At the LAK ΔSCF on r2SCAN geometries level, an added O atom (bonded to 6 W at 1.96 to 2.52 Å; 3.0 Å into the electrode from the electrode's outer plane that the polarization points towards) at interstitial O (3.0 Å into the electrode from the electrode's outer plane that the polarization points towards) in a stack of o-phase Hf0.5Zr0.5O2 with W(001) top and bottom electrodes and 6.0 added O per nm² (remark: atoms' shifts narrowly missed their lab check; one small model of the interface; the stack has a lower, rebuilt form) shows an O 1s XPS peak position in binding energy (EF = 0, calibrated to one measured peak) of 532.20 eV.

At the transition-state theory on r2SCAN+rVV10 level, the reaction SiHCl3(g) → SiHCl2* + Cl* (dissociative adsorption; SiHCl2 goes to the C atom and Cl to the Si atom) at the two atoms of one dimer (bare Si and bare C) on otherwise H-covered Si(001)-2×1 (2.36 nm² cell) (remark: this method missed its lab check on barriers) shows a base-10 logarithm of the per-site rate (s⁻¹, per free site) of barrier crossing from the gas at 1 Torr and 400 °C of 1.7, a base-10 logarithm of the per-site rate (s⁻¹, per free site) of barrier crossing from the gas at 1 Torr and 600 °C of 1.7, a base-10 logarithm of the per-site rate (s⁻¹, per free site) of barrier crossing from the gas at 1 Torr and 800 °C of 1.7, a base-10 logarithm of the per-site rate (s⁻¹, per free site) of barrier crossing from the gas at 1 Torr and 1000 °C of 1.7, a log10 k_ads→TS (k in s⁻¹) at 400 °C of 10.1 and a log10 k_ads→TS (k in s⁻¹) at 600 °C of 10.5.